Simulation summary

When interstitial F in amorphous Ga-Zn oxide (Ga:Zn = 2:1) (charge -1, as a fluoride ion, with F bonded to Ga at 1.89 Å, Zn at 2.16 Å) is calculated with DFT (r2SCAN) (remark: a learned potential made the glass), the highest harmonic wavenumber of the defect's atoms, with the host held is 432 cm-1 and the Bader charge of that F is -0.80 e.
We ran DFT (r2SCAN) on one added water molecule (whole or as two hydroxyls) in amorphous In-Ga-Zn oxide (In:Ga:Zn = 1:2:1) (charge 0, as two hydroxyls, with O bonded to Ga at 1.96 Å, Ga at 1.98 Å, and O bonded to In at 2.22 Å, In at 2.27 Å, In at 2.28 Å) (remark: a learned potential made the glass) and found that its highest harmonic wavenumber of the defect's atoms, with the host held is 3656 cm-1 and its mean Bader charge of that O is -1.30 e.